## rhombohedral Zr2Ta2C3Si (space group No. 160)
r²SCAN+rVV10 results
electronic density of states near the Fermi level (within about 0.2 eV): 0.289 states/eV per atom

## Heusler InAu2Lu, -3% biaxial strain in the (001) plane
PBEsol results
electronic density of states near the Fermi level (within about 0.2 eV): 0.379 states/eV per atom
⟨vF⟩: 8.629 10⁵ m/s

## A15 AuV3
LDA results
electronic density of states near the Fermi level (within about 0.2 eV): 1.785 states/eV per atom

## SnNbSe2Te2, freestanding sheet, +4.8% biaxial strain in its plane
revPBE results
electronic density of states near the Fermi level (within about 0.2 eV): 0.448 states/eV per atom

## orthorhombic NiYC2 (space group No. 38)
WC results
electronic density of states near the Fermi level (within about 0.2 eV): 0.322 states/eV per atom
⟨vF⟩: 3.540 10⁵ m/s

## hexagonal MoN (space group No. 194)
r2SCAN results
electronic density of states near the Fermi level (within about 0.2 eV): 0.362 states/eV per atom

## orthorhombic Ga (space group No. 64), -3.6% biaxial strain in the (001) plane, other dimensions held
LDA results
electronic density of states near the Fermi level (within about 0.2 eV): 0.187 states/eV per atom

## orthorhombic Al4Tb (space group No. 74), -3% biaxial strain in the (001) plane
r²SCAN+D3(BJ) results
electronic density of states near the Fermi level (within about 0.2 eV): 0.556 states/eV per atom
near-EF spin polarization: -56.05 %
maximum local spin moment: 6.060 μB

## tetragonal FePd3 (space group No. 139)
rSCAN results
electronic density of states near the Fermi level (within about 0.2 eV): 0.543 states/eV per atom
⟨vF⟩: 3.760 10⁵ m/s
near-EF spin polarization: -41.57 %
maximum local spin moment: 3.480 μB
lab value: FePd3 (Pm-3m): ordered moment 3 μB (for Fe, atomically ordered, neutron diffraction)

## tetragonal Ru2TaTi (space group No. 123), +2% biaxial strain in the (110) plane, other dimensions held
PBEsol results
electronic density of states near the Fermi level (within about 0.2 eV): 0.826 states/eV per atom
⟨vF⟩: 3.415 10⁵ m/s
energy relative to the unstrained structure: 17.68 meV/atom
average in-plane normal stress (+ tensile, − compressive): 10.01 GPa

## tetragonal Al2NP (space group No. 115)
PBEsol results
electronic density of states near the Fermi level (within about 0.2 eV): 0.103 states/eV per atom

## Sr2MnS4 (space group I4/mmm), +2.4% biaxial strain in the (001) plane
WC results
electronic density of states near the Fermi level (within about 0.2 eV): 0.509 states/eV per atom
near-EF spin polarization: 23.40 %
maximum local spin moment: 3.042 μB